1. a 3-layer stack of InSe in AbbA BccB CaaC stacking, sites lettered from the bottom, anions in capitals: LDA (remark: not checked against measurements) in-plane lattice constant held at the single-layer value 3.951 Å, potential step ΔV (upper minus lower vacuum) -25.0 mV, out-of-plane 2D polarisation (positive upwards) -0.221 pC/m
2. a 5-layer stack of WSe2 in AbA BaB CbC BaB AbA stacking, sites lettered from the bottom, anions in capitals: rev-vdW-DF2 (remark: not checked against measurements) in-plane lattice constant held at the single-layer value 3.299 Å, binding energy per pair of adjacent layers 22.79 meV/Å², potential step ΔV (upper minus lower vacuum) 0.0 mV, out-of-plane 2D polarisation (positive upwards) 0.000 pC/m
3. 5-layer stack of BN in Ab Bc Cb Ac Ca stacking, sites labeled bottom to top, uppercase for anions and lowercase for cations: optB86b-vdW (remark: not checked against measurements) in-plane lattice constant held at the single-layer value 2.510 Å, binding energy per pair of adjacent layers 25.43 meV/Å², potential step ΔV (upper minus lower vacuum) -4.1 mV, out-of-plane 2D polarisation (positive upwards) -0.036 pC/m
4. 5-layer stack of WS2 in AbA BcB CaC AcA CaC stacking, sites labeled bottom to top, uppercase for anions and lowercase for cations: optB86b-vdW (remark: not checked against measurements) in-plane lattice constant held at the single-layer value 3.168 Å, binding energy per pair of adjacent layers 25.26 meV/Å², potential step ΔV (upper minus lower vacuum) -115.4 mV, out-of-plane 2D polarisation (positive upwards) -1.022 pC/m
5. a 5-layer stack of MoSe2 in AbA BcB AbA BcB AbA stacking, sites lettered from the bottom, anions in capitals: r2SCAN+rVV10 in-plane lattice constant held at the single-layer value 3.302 Å, potential step ΔV (upper minus lower vacuum) 0.0 mV, out-of-plane 2D polarisation (positive upwards) 0.000 pC/m
6. a bilayer of MoSSe (S-Mo-Se from the bottom) on MoSSe (Se-Mo-S from the bottom) sliding from AbA BaB to AbA CbC stacking, sites lettered from the bottom, anions in capitals: r2SCAN+rVV10 (remark: not checked against measurements) in-plane lattice constant held at the single-layer value 3.236 Å, magnitude of the electrostatic potential step across a lone MoSSe layer on this lattice 0.741 V, interlayer Eb (AbA BaB) 21.48 meV/Å², interlayer sliding barrier starting from the AbA BaB configuration 18.37 meV per unit cell, sliding barrier per unit area Eb/A from AbA BaB stacking 2.026 meV/Å², activation energy for interlayer sliding from AbA CbC stacking 9.08 meV per unit cell
7. antiparallel heterobilayer of HfS2 on ZrS2 undergoing interlayer sliding from AbC AcB to AbC BaC, bottom-up stacking notation, uppercase anions, strained into a commensurate 1×1 cell: r2SCAN+rVV10 (remark: not checked against measurements) a 3.651 Å, equi-biaxial in-plane strain ε∥ in ZrS2 -0.70 %, equi-biaxial in-plane strain ε∥ in HfS2 0.66 %, change in the electrostatic potential step (top vacuum minus bottom vacuum) -64.4 mV, switchable out-of-plane polarization P_2D (half the absolute change in dipole per area) 0.285 pC/m, interlayer binding energy (in AbC AcB stacking) 16.22 meV/Å²
8. α-In2Se3 homobilayer (both tetrahedrally coordinated sides at the outer surfaces) switching from AbBcA BaCcB to AbBcA CbAaC by interlayer sliding, vertical pressure Pz = 0.5 GPa, site labels in bottom-up order, uppercase anions: r2SCAN+rVV10 (remark: not checked against measurements; a layer's own planes slip at some shifts, so it may keep its form only by symmetry) in-plane lattice constant held at the single-layer value 4.028 Å, change in the electrostatic potential step (top vacuum minus bottom vacuum) -44.7 mV, switchable out-of-plane polarization P_2D (half the absolute change in dipole per area) 0.198 pC/m, maximum lateral force per unit area during interlayer sliding 428 MPa
9. an α-In2Se3-type monolayer of Ga2Se3, at -1% biaxial strain, relaxed from a polar start, fourfold metal below and sixfold above: LDA (remark: not checked against measurements) a 3.698 Å, thickness d (outermost atomic plane to outermost atomic plane) 6.29 Å, height of the middle anion above the metals' mean 0.371 Å, out-of-plane 2D polarisation (positive upwards) -10.88 pC/m, electrostatic potential offset of the upper vacuum from the lower vacuum -1.229 V, mean in-plane 2D stress (positive if tensile) -1.40 N/m
10. AbA BcB CbC BaB polytype of 4-layer MoS2, sites labeled bottom to top, uppercase for anions and lowercase for cations: r2SCAN+rVV10 in-plane lattice constant held at the single-layer value 3.171 Å
11. bilayer of H-MoSTe (S-Mo-Te from the bottom) on MoSe2 sliding from AbA BcB to AbA CaC stacking, bottom-up stacking notation, uppercase anions, strained into a commensurate 1×1 cell: r2SCAN+rVV10 (remark: not checked against measurements) a 3.325 Å, equi-biaxial in-plane strain ε∥ in MoSe2 0.69 %, biaxial strain of the H-MoSTe (S-Mo-Te from the bottom) layer -0.73 %, magnitude of the electrostatic potential step across a lone H-MoSTe layer on this lattice 1.536 V, change in the electrostatic potential step (top vacuum minus bottom vacuum) 133.9 mV, switchable out-of-plane polarization P_2D (half the absolute change in dipole per area) 0.593 pC/m
12. Ga2S3 analogue of monolayer α-In2Se3, under +4% biaxial strain, relaxed from a polar initial structure, fourfold-coordinated metal at the bottom and sixfold-coordinated metal on top: LDA (remark: not checked against measurements) a 3.697 Å, thickness d (outermost atomic plane to outermost atomic plane) 5.73 Å, height of the middle anion above the metals' mean 0.354 Å, out-of-plane 2D polarisation (positive upwards) -12.48 pC/m, electrostatic potential offset of the upper vacuum from the lower vacuum -1.410 V, mean in-plane 2D stress (positive if tensile) 5.22 N/m
13. MoS2/WS2/MoS2 trilayer with AbA CaC AcA stacking (bottom to top), bottom-up stacking notation, uppercase anions, strained into a commensurate 1×1 cell: optB86b-vdW (remark: not checked against measurements) a 3.164 Å, binding energy per pair of adjacent layers 25.15 meV/Å², potential step ΔV (upper minus lower vacuum) 58.7 mV, out-of-plane 2D polarisation (positive upwards) 0.520 pC/m
14. anti-aligned bilayer HfSe2 under interlayer sliding (initial stacking AbC AcB, final stacking AbC BaC), under +4% biaxial strain, stacking listed bottom to top, anions in uppercase: optB86b-vdW (remark: not checked against measurements) a (fixed at the monolayer value for the given strain) 3.878 Å, change in the electrostatic potential step (top vacuum minus bottom vacuum) -90.7 mV, switchable out-of-plane polarization P_2D (half the absolute change in dipole per area) 0.401 pC/m, 2D stiffness coefficient C11 of a single layer 56.9 N/m, 2D stiffness coefficient C12 of a single layer 6.0 N/m
15. 3L MoSe2/WSe2/WSe2 (bottom → top, AbA CaC AcA), bottom-up stacking notation, uppercase anions, strained into a commensurate 1×1 cell: r2SCAN+rVV10 (remark: not checked against measurements) a 3.303 Å, equi-biaxial in-plane strain ε∥ in MoSe2 0.02 %, equi-biaxial in-plane strain ε∥ in WSe2 -0.01 %, binding energy per pair of adjacent layers 21.94 meV/Å², potential step ΔV (upper minus lower vacuum) 83.9 mV, out-of-plane 2D polarisation (positive upwards) 0.743 pC/m
16. 4-layer stack of H-MoTe2 in AbA BcB CaC AcA stacking, sites labeled bottom to top, uppercase for anions and lowercase for cations: LDA (remark: not checked against measurements) in-plane lattice constant held at the single-layer value 3.465 Å, potential step ΔV (upper minus lower vacuum) -139.9 mV, out-of-plane 2D polarisation (positive upwards) -1.239 pC/m